Calculated properties

the reaction Mo(CH2CHCH2)Cp(CO)2* → Mo(cyclo[CCHCHCHCH])(CH2CHCH2)(CO)2* + H* on Mo(110) precovered with 1.7 CH2CHCH2 per nm², 1.75 nm² cell
functional: r2SCAN+rVV10//rev-vdW-DF2
remark: the same calculation in rev-vdW-DF2 missed its lab check on clean surfaces' barriers
energy of the transition state relative to the gas-phase reactant: -4.11 eV
energy of the transition state less that on the clean surface, both relative to the gas: 0.53 eV

the reaction O2* → 2 O* on Ru(10-15) precovered with 5.9 C2H5 per nm², 1.35 nm² cell
functional: rev-vdW-DF2
remark: this method missed its lab check on clean surfaces' barriers; the layer has a lower arrangement that the search missed; the layer rearranges into a higher form than its reference, and a lower one may exist; the search may have missed a lower arrangement of the layer; any barrier to entering the layer is left out
energy of the transition state relative to the gas-phase reactant: -2.02 eV